First-principles data

| Crystal | Case | Method | Remark | Isotropic ²⁹Si hyperfine coupling a [MHz] | Axial ²⁹Si hyperfine coupling b (A∥ = a + 2b) [MHz] |
|---|---|---|---|---|---|
| 4H-CSi | complex of Ti at the Si position and the C self-interstitial, 4H polytype, charge +1, spin 1/2, on the quasi-cubic site of Si, about Cs symmetry, nucleus: Si with 4 C at 1.84 to 1.89 Å, 3.26 Å from the atom with the most spin, mean of 2 alike | PBEsol on HSE06 geometries | this charge is never the stable one; the isotropic part lacks core polarization | -7.56 | -0.72 |
| Si | complex of substitutional Bi and substitutional C, charge 0, spin 1/2, about C3v symmetry, nucleus: Si with 4 Si at 2.35 to 2.36 Å, 8.14 Å from the atom with the most spin, mean of 3 alike | r²SCAN on HSE06 geometries | the isotropic part lacks core polarization | -18.9 | -1.26 |